DFT results

| Compound | Method | Remark | Result |
|---|---|---|---|
| one W atom adsorbed on 2% biaxially tensile-strained free-standing pristine monolayer 1H-WSe2 | RPBE on r2SCAN+rVV10 geometries | not checked against measurements; the top is a crossing of two electronic states; a trap on the path costs more to leave; assumes that the spin changes freely | through-plane migration barrier across the sheet from the landing site 0.27 eV |
| isolated Li adatom on free-standing 1H-phase monolayer MoS2 with one S vacancy in the top surface, strained biaxially by +4% (tensile) | HSE06+rVV10 on r2SCAN+rVV10 geometries | not checked against measurements; assumes that the spin changes freely | through-layer migration barrier for an atom landing on the upper face, relative to its landing site 2.95 eV; penetration barrier from below, relative to the landing site 3.14 eV |
| single Na atom on free-standing graphene with a 3-atom vacancy cluster (trivacancy) | RPBE on r2SCAN+rVV10 geometries | not checked against measurements | through-plane migration barrier across the sheet from the landing site 2.36 eV |
| single Na atom on unsupported 1H-phase MoSe2 monolayer with one Mo atom removed | RPBE on r2SCAN+rVV10 geometries | not checked against measurements; leaving the opening costs more | through-plane migration barrier across the sheet from the landing site 0.98 eV; activation energy for penetration of the sheet from its lowest-energy site 0.96 eV |
| single Mo atom on suspended single-layer 1H-MoSe2 with one V_Se in the top face | rev-vdW-DF2 on r2SCAN+rVV10 geometries | not checked against measurements; the top is a crossing of two electronic states; from below, a trap on the path costs more to leave; assumes that the spin changes freely | through-layer migration barrier for an atom landing on the upper face, relative to its landing site 2.89 eV |
| one V atom on free-standing pristine monolayer 1T-ZrS2 | HSE06+rVV10 on r2SCAN+rVV10 geometries | not checked against measurements; assumes that the spin changes freely | through-plane migration barrier across the sheet from the landing site 2.67 eV |
| one Au atom on free-standing monolayer 1H-MoS2 with two neighbouring empty S columns | RPBE on r2SCAN+rVV10 geometries | not checked against measurements; leaving the opening costs more | through-plane migration barrier across the sheet from the landing site 2.76 eV |
| single Sn atom on unsupported 1H-phase WSe2 monolayer with one W atom removed | rev-vdW-DF2 on r2SCAN+rVV10 geometries | not checked against measurements; a trap on the path costs more to leave; from below, a trap on the path costs more to leave; assumes that the spin changes freely; leaving the opening costs more | through-layer migration barrier for an atom landing on the upper face, relative to its landing site 0.83 eV; penetration barrier from below, relative to the landing site 0.79 eV |
| one Mo atom on unsupported monolayer 1H-MoS2 with a 21.8° tilt boundary of pentagon-heptagon pairs, S-S bonded | r2SCAN+rVV10 | not checked against measurements; the atom falls into the opening, which then holds it; leaving the opening costs more | through-plane migration barrier across the sheet from the landing site 0.00 eV |
| one Ir atom on unsupported monolayer 1H-MoS2 with a 21.8° tilt boundary of pentagon-heptagon pairs, S-S bonded | r2SCAN+rVV10 | not checked against measurements; the path didn't fully converge; a trap on the path costs more to leave; assumes that the spin changes freely; leaving the opening costs more | through-plane migration barrier across the sheet from the landing site 0.81 eV |
| single W atom on suspended single-layer 1H-MoSe2 with one V_Se in the top face | RPBE on r2SCAN+rVV10 geometries | not checked against measurements; assumes that the spin changes freely | through-layer migration barrier for an atom landing on the upper face, relative to its landing site 3.69 eV; penetration barrier from below, relative to the landing site 2.54 eV |
| single V atom on unsupported 1H-phase WS2 monolayer with one W atom removed | RPBE on r2SCAN+rVV10 geometries | not checked against measurements; a trap on the path costs more to leave; leaving the opening costs more; this method shows no barrier at that structure | through-plane migration barrier across the sheet from the landing site -0.02 eV |